First-principles data

[B2GP-PLYP-D3(BJ)//ωB97X-D3(BJ)] gaseous ReO(NH2), name: amidooxorhenium: electronic energy of the quintet relative to the triplet = 0.53 eV
[r2SCAN-D4//ωB97X-D3(BJ)] gaseous Mo(allyl)2, name: bis(allyl)molybdenum (remark: a ground state's spin is unsure): electronic energy of the quintet relative to the triplet = 0.28 eV, singlet–triplet splitting ΔEST (singlet minus triplet, no ZPE) = 0.35 eV
[ωB97M-V//ωB97X-D3(BJ)] gaseous Mo(EtCp)⁺, triplet, rearranged, cation of: (ethylcyclopentadienyl)molybdenum: electronic energy of the quintet relative to the triplet = 0.22 eV
[ωB97M-V//ωB97X-D3(BJ)] gaseous V(OiPr)2⁻, triplet, anion of: diisopropoxovanadium: electronic energy of the quintet relative to the triplet = 0.50 eV
[B2GP-PLYP-D3(BJ)//ωB97X-D3(BJ)] gaseous RuF2(NH2)⁻, triplet, anion of: amidodifluororuthenium: electronic energy of the quintet relative to the triplet = 0.23 eV
[r2SCAN-D4//ωB97X-D3(BJ)] gaseous WCl(OH), name: chloro(hydroxo)tungsten (remark: a ground state's spin is unsure): electronic energy of the quintet relative to the triplet = -0.24 eV
[B2GP-PLYP-D3(BJ)//ωB97X-D3(BJ)] gaseous Rh(O)H2⁺, triplet, rearranged, cation of: dihydridooxorhodium: electronic energy of the quintet relative to the triplet = 0.81 eV
[B2GP-PLYP-D3(BJ)//ωB97X-D3(BJ)] gaseous IrI2⁺, triplet, cation of: iridium diiodide (remark: a ground state's spin is unsure): electronic energy of the quintet relative to the triplet = 0.07 eV
[B2GP-PLYP-D3(BJ)//ωB97X-D3(BJ)] gaseous PtOBr⁺, triplet, cation of: bromooxoplatinum: electronic energy of the quintet relative to the triplet = 0.94 eV
[ωB97M-V//ωB97X-D3(BJ)] gaseous OsI3⁺, triplet, cation of: osmium triiodide: electronic energy of the quintet relative to the triplet = 0.23 eV
[ωB97M-V//ωB97X-D3(BJ)] gaseous RuClBr2⁺, triplet, cation of: dibromochlororuthenium (remark: a ground state's spin is unsure): electronic energy of the quintet relative to the triplet = 0.10 eV
[B2GP-PLYP-D3(BJ)//ωB97X-D3(BJ)] gaseous Ta(NEt2), name: (diethylamido)tantalum (remark: spin-contaminated): electronic energy of the quintet relative to the triplet = 0.47 eV